Computed values

rev-vdW-DF2 gives La8Al2Ge (space group C2/m) a DOS near E<sub>F</sub> (about ±0.4 eV) of 1.152 states/eV per atom.
BEEF-vdW gives neutral interstitial N in orthorhombic Al$_{2}$NiIrMo$_{12}$ (space group Pmm2, no. 25) (32-atom cell) a DOS near E<sub>F</sub> (about ±0.4 eV) of 0.750 states/eV per atom.
HSEsol gives tungsten at the titanium position (WTi) (12-fold site) in Ti<sub>6</sub>MnP<sub>2</sub> (space group P31m, trigonal) (1 in 18) (remark: doubtful: the cell isn't fully relaxed) a DOS near E<sub>F</sub> (about ±0.4 eV) of 0.593 states/eV per atom.
DFT-r2SCAN gives In substituting for Si in Ti5Ge2Si (space group Fmmm) (1 in 4) a DOS near E<sub>F</sub> (about ±0.4 eV) of 1.020 states/eV per atom.